First-principles data

| compound | system | method | remark | E_TS − E(separated reactants) [eV] |
|---|---|---|---|---|
| amorphous SiO₂ with 4.1×10¹⁴ OH/cm² | reaction O-H* + HfCp2Cl2 → O-Hf(C5H5)Cl2* + CpH (HfCp2Cl2 = dichlorobis(cyclopentadienyl)hafnium), in-plane cell area 1.45 nm² | rev-vdW-DF2//r2SCAN+rVV10 | r2SCAN+rVV10 missed its lab check on barriers; a higher saddle may lie on the way; one patch of a glass that a learned potential made; the slab has a lower form | 0.21 |